[r²SCAN] H4NbSc (No. 123): electrons per atom (filled shells, Sc 3d) = 1.9, band centre from the Fermi level (filled shells, Sc 3d) = -3.31 eV, electrons per atom (filled shells, Nb 4d) = 4.4, band centre from the Fermi level (filled shells, Nb 4d) = -3.17 eV, electrons per atom (filled shells, H 1s) = 1.1, band centre from the Fermi level (filled shells, H 1s) = -6.37 eV
[r²SCAN] Zr2AsTe (P63/mmc): electrons per atom (filled shells, Te 5s) = 1.7, band centre from the Fermi level (filled shells, Te 5s) = -12.68 eV, electrons per atom (filled shells, Te 5p) = 4.4, band centre from the Fermi level (filled shells, Te 5p) = -4.39 eV
[r²SCAN] PaPtCu (P63/mmc): electrons per atom (filled shells, Pa 6d) = 3.3, band centre from the Fermi level (filled shells, Pa 6d) = -3.04 eV, electrons per atom (filled shells, Pa 5f) = 1.7, band centre from the Fermi level (filled shells, Pa 5f) = -1.36 eV, electrons per atom (filled shells, Pt 5d) = 8.7, band centre from the Fermi level (filled shells, Pt 5d) = -3.89 eV
[r²SCAN] Ag3Ba6Cu (No. 11): electrons per atom (filled shells, Ba 5p) = 6.0, band centre from the Fermi level (filled shells, Ba 5p) = -14.56 eV, electrons per atom (filled shells, Cu 3d) = 9.9, band centre from the Fermi level (filled shells, Cu 3d) = -2.70 eV, electrons per atom (filled shells, Ag 4d) = 9.9, band centre from the Fermi level (filled shells, Ag 4d) = -4.99 eV
[r2SCAN+U] CuGa2O4 (P4122): electrons per atom (filled shells, O 2p) = 5.0, band centre from the valence band top (filled shells, O 2p) = -3.23 eV
[r²SCAN] ordered Zr0.5Ti0.5Pd (No. 11): electrons per atom (filled shells, Zr 4d) = 3.0, band centre from the Fermi level (filled shells, Zr 4d) = -2.32 eV, electrons per atom (filled shells, Ti 3d) = 2.8, band centre from the Fermi level (filled shells, Ti 3d) = -1.65 eV, electrons per atom (filled shells, Pd 4d) = 9.2, band centre from the Fermi level (filled shells, Pd 4d) = -3.82 eV
[r²SCAN] Ca4GaSnN2 (Amm2): electrons per atom (filled shells, Sn 5p) = 3.1, band centre from the Fermi level (filled shells, Sn 5p) = -2.13 eV, electrons per atom (filled shells, N 2p) = 4.8, band centre from the Fermi level (filled shells, N 2p) = -1.31 eV
[r²SCAN] Ge2InTb2 (No. 127): electrons per atom (filled shells, Ge 4s) = 1.3, band centre from the Fermi level (filled shells, Ge 4s) = -8.96 eV, electrons per atom (filled shells, Ge 4p) = 2.9, band centre from the Fermi level (filled shells, Ge 4p) = -3.09 eV
[r²SCAN] ScZn4Zr (No. 71): electrons per atom (filled shells, Sc 3d) = 2.1, band centre from the Fermi level (filled shells, Sc 3d) = -1.61 eV, electrons per atom (filled shells, Zr 4d) = 3.7, band centre from the Fermi level (filled shells, Zr 4d) = -1.71 eV, electrons per atom (filled shells, Zn 3d) = 9.9, band centre from the Fermi level (filled shells, Zn 3d) = -7.27 eV
[r²SCAN] Y5Mg4Hf (P4/mmm): electrons per atom (filled shells, Y 4d) = 2.4, band centre from the Fermi level (filled shells, Y 4d) = -1.12 eV, electrons per atom (filled shells, Hf 5d) = 2.9, band centre from the Fermi level (filled shells, Hf 5d) = -0.97 eV
[r²SCAN] CoFe2Rh (No. 123): electrons per atom (filled shells, Fe 3d) = 6.5, band centre from the Fermi level (filled shells, Fe 3d) = -3.86 eV, electrons per atom (filled shells, Co 3d) = 7.8, band centre from the Fermi level (filled shells, Co 3d) = -2.95 eV, electrons per atom (filled shells, Rh 4d) = 8.4, band centre from the Fermi level (filled shells, Rh 4d) = -3.61 eV
[r²SCAN] KNaNbF6 (C2/c): electrons per atom (filled shells, K 3p) = 6.0, band centre from the valence band top (filled shells, K 3p) = -14.11 eV, electrons per atom (filled shells, Nb 4d) = 2.5, band centre from the valence band top (filled shells, Nb 4d) = -5.80 eV, electrons per atom (filled shells, F 2p) = 5.6, band centre from the valence band top (filled shells, F 2p) = -6.55 eV
[r²SCAN] Al2Ga2LaMg (No. 164): electrons per atom (filled shells, La 5d) = 2.4, band centre from the Fermi level (filled shells, La 5d) = -2.08 eV, electrons per atom (filled shells, La 4f) = 0.1, band centre from the Fermi level (filled shells, La 4f) = -1.48 eV, electrons per atom (filled shells, Ga 4s) = 1.1, band centre from the Fermi level (filled shells, Ga 4s) = -6.57 eV
[r²SCAN] Ga4MgNi5 (No. 123): electrons per atom (filled shells, Ni 3d) = 9.0, band centre from the Fermi level (filled shells, Ni 3d) = -2.09 eV, electrons per atom (filled shells, Ga 4s) = 1.1, band centre from the Fermi level (filled shells, Ga 4s) = -7.77 eV, electrons per atom (filled shells, Ga 4p) = 2.5, band centre from the Fermi level (filled shells, Ga 4p) = -4.66 eV
[r²SCAN] CaZn2Si2 (I4/mmm): electrons per atom (filled shells, Zn 3d) = 10, band centre from the Fermi level (filled shells, Zn 3d) = -8.28 eV, electrons per atom (filled shells, Si 3p) = 3.9, band centre from the Fermi level (filled shells, Si 3p) = -3.83 eV
[r²SCAN] Ca2Ge4Pt3Zr (No. 115): electrons per atom (filled shells, Ge 4p) = 3.1, band centre from the Fermi level (filled shells, Ge 4p) = -3.23 eV